Calculated properties

GGA-PBEsol run on InGaO3 in Cm, #8, +3.6% biaxial strain in the (001) plane finished: theoretical direct gap Eg,dir = 0.937 eV; vs measured: unstrained InGaO3 (β-Ga2O3 type, C2/m): band gap = 3.3 eV (approximate)
GGA-PBE run on Hf3Zr2C2N3 in Cm, #8, -1.5% biaxial strain in the (100) plane finished: cell length a = 10.85 angstrom, unit-cell parameter b = 3.209 angstrom, unit-cell parameter c = 7.871 angstrom, crystal density = 10.88 g/cm^3, average nearest-neighbor distance = 2.263 angstrom, smallest first-neighbour distance of zirconium = 2.265 angstrom
GGA-PBEsol run on FeO in Fm-3m, started as rocksalt (remark: doubtful: it includes the strain energy of another functional's geometry) finished: ΔHf = -0.84 eV atom⁻¹; vs measured: formation enthalpy = -272 kJ/mol (wüstite, 298.15 K, actual composition about Fe0.95O)
LDA run on ZrPd4Te5Se5 in P3m1, #156 (remark: doubtful: it includes the strain energy of another functional's geometry) finished: ΔHf = -0.41 eV atom⁻¹